DFT results

TiSe3 in Pmmn was studied in r2SCAN+rVV10, where its density equals 5.38 g/cc, its decomposition energy ΔE_d (compound minus competing phases) equals 16 meV atom⁻¹ and its cohesion energy equals 4.22 eV/atom. Within PBE, CrBa3N3 in P63/m is found to have a density of 5.02 g/cc, a decomposition energy ΔE_d (compound minus competing phases) of -28 meV atom⁻¹, a cohesion energy of 4.44 eV/atom and a density of states at the Fermi level of 0.13 per eV per atom. alpha-HfNI was studied in r2SCAN+D4, where its electron density-of-states effective mass equals 1.21 m₀, its smallest vertical gap to the next band up among states near the conduction band edge equals 1.56 eV, its effective electron mass m_n* in the direction of lowest mass equals 0.29 m₀, its energy separation to the next conduction band at the CBM equals 1.71 eV, its hole density-of-states effective mass equals 0.71 m₀ and its minimum splitting between the top two valence bands near the VBM equals 0.19 eV. Within r²SCAN, Ru3B in P-6m2 is found to have an E_f of -0.09 eV/atom. Cu12Li18P13 in R3 was studied in r²SCAN, where its density equals 3.75 g/cc, its decomposition energy ΔE_d (compound minus competing phases) equals 82 meV atom⁻¹, its cohesion energy equals 3.26 eV/atom and its density of states at the Fermi level equals 0.37 per eV per atom. Within r²SCAN, TaNSe in Pmmn is found to have a density of 7.81 g/cc, a decomposition energy ΔE_d (compound minus competing phases) of -13 meV atom⁻¹ and a cohesion energy of 6.15 eV/atom. spinel Mg2GeO4 (temperature: 300, bands: hse06, carriers: electrons, doping: 19) was studied in perturbation theory (r2SCAN), where its ε_∞ used in AMSET equals 3.2. Within r²SCAN, CoLaSi3 in I4mm is found to have a phonon-limited resistivity at 300 K along the most conductive direction (r2SCAN) of 26.31 μΩ cm. Hf2GeN2I4 in Amm2 was studied in derived from perturbation theory for the dielectric response (r2SCAN), where its in-plane birefringence equals 0.393. BiKSe2 in R-3m (temperature: 300, doping: 20) was studied in r2SCAN's bands with HSE06's correction to the gap (with spin-orbit coupling), where its theoretical E_g with SOC (negative values indicate band overlap) equals 1.21 eV. Within r²SCAN, AlNaSi2S6 in Cc (temperature: 300) is found to have a largest eigenvalue of κ_lat (r2SCAN, phonon BTE, T = 300 K) of 1.40 W m⁻¹ K⁻¹, an isotopically pure average lattice thermal conductivity at 300 K (r2SCAN, BTE) of 1.18 W m⁻¹ K⁻¹, a 4ph scattering rate Γ_4ph normalised by the total rate for heat-carrying modes at 300 K (BTE with r2SCAN force constants) of 17 % and a Λ at κ_cum/κ_L = 0.5 (r2SCAN phonon BTE, 300 K) of 20.8 nm. NbAuHg2F6 in P-31m was studied in r2SCAN+rVV10, where its E_f equals -2.30 eV/atom.